| Crystal | Symmetry | Method | Result |
|---|---|---|---|
| monoclinic Na₃NdPm₂Te₆ | C2/m | r2SCAN+rVV10 | effective mass of electrons along the crystallographic b axis 0.39 mₑ; electron effective mass along the a axis 0.40 mₑ; effective electron mass along c* 0.56 mₑ |
| trigonal TlCaScCl₆ | P3̄1c | r2SCAN+rVV10 | in-plane (ab) electron effective mass 4.3 mₑ; electron effective mass m_e* along the c direction 2.9 mₑ |